[DFT (r2SCAN)] α-Al2O3, interstitial nitrogen (N_i), M_tot = 0 μ_B at q = +3, M_tot = 1 μ_B at q = +2 (remark: the same atoms are lower as another defect; a lower electronic state was found; the carrier changes its orbital on the way; such barriers missed their lab check, and real ones can be far lower): classical activation energy for hole capture at charge +2, from the CC diagram = 0.42 eV
[HISS] zircon-type HfO4Si, antisite silicon on the hafnium sublattice (Si_Hf), M_tot = 1 μ_B at q = +1, M_tot = 0 μ_B at q = 0 (remark: the same atoms are lower as another defect; such barriers missed their lab check, and real ones can be far lower): classical activation energy for hole capture at charge 0, from the CC diagram = 0.00 eV, Marcus activation energy for hole capture by the defect in charge state 0 = 0.01 eV